Calculated properties

- rhenium chromium boride ReCrB₂ (Amm2, No. 38): PET-OMat-S (machine-learned potential) (remark: without LO-TO splitting) highest zone-center phonon frequency 732 cm-1
- zinc hafnium nitride ZnHfN₂ (P3m1, No. 156), at 10 GPa: QSGW calculated band gap 3.7 eV